Calculated properties

LaNi2Ge2 in I4/mmm; GGA-PBEsol; density of states within about 0.2 eV of the Fermi level: 0.787 states/eV per atom
MgSc7 in P-6m2; LDA; density of states within about 0.2 eV of the Fermi level: 1.893 states/eV per atom
NbReS2Se2 in R3m, +1% (0001) biaxial strain; LDA (VWN) (remark: doubtful: the average over energy may be far from the value at the Fermi level itself, and can even change the other way); density of states within about 0.2 eV of the Fermi level: 0.661 states/eV per atom
C15 NbCo2, -2.25% (110) biaxial strain; GGA-PBE; density of states within about 0.2 eV of the Fermi level: 1.569 states/eV per atom; energy relative to the unstrained cell: 18.85 meV/atom; mean in-plane stress, positive in tension: -10.71 GPa
YH3 in Fm-3m; GGA-PBEsol; density of states within about 0.2 eV of the Fermi level: 0.092 states/eV per atom
Hg5SeTe4 in I4/mmm, same cell size and shape as Pb5SeTe4; r²SCAN; density of states within about 0.2 eV of the Fermi level: 0.729 states/eV per atom
TaSnS4, atomically thin sheet, uniaxially strained in-plane by -0.75%, normal to a shortest lattice vector; LDA; density of states within about 0.2 eV of the Fermi level: 0.422 states/eV per atom; energy relative to the unstrained cell: 0.381 meV/atom; uniaxial stress, positive in tension: -0.551 N/m
GeSi3C3Sn in P3m1, -1.5% (0001) biaxial strain; GFN1-xTB (tight binding); density of states within about 0.2 eV of the Fermi level: 0.244 states/eV per atom; energy relative to the unstrained cell: 6.116 meV/atom; mean in-plane stress, positive in tension: -2.547 GPa
HfTiGeSi3 in C2, +1% strain applied along the [100] axis; r²SCAN; density of states within about 0.2 eV of the Fermi level: 0.319 states/eV per atom
Mo2N in I41/amd, +2% uniaxial strain along [001]; GGA-PBEsol; density of states within about 0.2 eV of the Fermi level: 0.661 states/eV per atom
Hf4TiC2N3 in R3m, ε = +1.5% along [0001], all other strain components zero; GGA-PBEsol; density of states within about 0.2 eV of the Fermi level: 0.258 states/eV per atom; energy relative to the unstrained cell: 3.968 meV/atom; uniaxial stress, positive in tension: 7.277 GPa
α-W; LAK; density of states within about 0.2 eV of the Fermi level: 0.348 states/eV per atom; mean Fermi velocity: 8.758 10⁵ m/s
LaRu3Si2 in P6/mmm, -1% biaxial strain in the (10-10) plane; GGA-PBE; density of states within about 0.2 eV of the Fermi level: 0.864 states/eV per atom
PbIn in R-3m, same cell size and shape as HgIn; LDA; density of states within about 0.2 eV of the Fermi level: 0.431 states/eV per atom; mean Fermi velocity: 13.63 10⁵ m/s
GaAl2As2Bi in P3m1, same cell size and shape as GaAl2As2Sb; PBEsol+D3(BJ); density of states within about 0.2 eV of the Fermi level: 0.040 states/eV per atom
Cu2AuAg in Pmm2, -0.5% biaxial strain in the (001) plane; GGA-PBEsol; density of states within about 0.2 eV of the Fermi level: 0.279 states/eV per atom; energy relative to the unstrained cell: 0.543 meV/atom; mean in-plane stress, positive in tension: -1.079 GPa
simple cubic Si; PW91; density of states within about 0.2 eV of the Fermi level: 0.432 states/eV per atom; mean Fermi velocity: 13.22 10⁵ m/s
Fe2Co5Ni in P4/mmm; LDA; density of states within about 0.2 eV of the Fermi level: 1.299 states/eV per atom; spin polarisation near the Fermi level: -41.33 %; largest spin moment on one atom: 2.235 μB
WTiO4 in Imm2, +1.2% (001) biaxial strain; r²SCAN+D3(BJ)-ATM; density of states within about 0.2 eV of the Fermi level: 0.284 states/eV per atom
LuPt5 in P6/mmm; LDA; density of states within about 0.2 eV of the Fermi level: 0.730 states/eV per atom
LiGa2 in Fm-3m; GGA-PBE; density of states within about 0.2 eV of the Fermi level: 0.390 states/eV per atom; mean Fermi velocity: 11.61 10⁵ m/s; shear modulus (Hill average): 6.15 GPa; Young's modulus (Hill average): 17.44 GPa; elastic constant C11: 41.99 GPa; elastic constant C12: 31.72 GPa
CsCl-type LiAu; AM05; density of states within about 0.2 eV of the Fermi level: 0.252 states/eV per atom; mean Fermi velocity: 11.01 10⁵ m/s; shear modulus (Hill average): 21.69 GPa; Young's modulus (Hill average): 59.17 GPa; elastic constant C11: 78.97 GPa; elastic constant C12: 69.45 GPa
Cu2SSe in R3m; GGA-PBE; density of states within about 0.2 eV of the Fermi level: 0.802 states/eV per atom; mean Fermi velocity: 4.760 10⁵ m/s
Pd2Ni2GeSi3 in Pm, +1.5% (001) biaxial strain; GGA-PBEsol; density of states within about 0.2 eV of the Fermi level: 0.308 states/eV per atom; energy relative to the unstrained cell: 4.199 meV/atom; mean in-plane stress, positive in tension: 3.335 GPa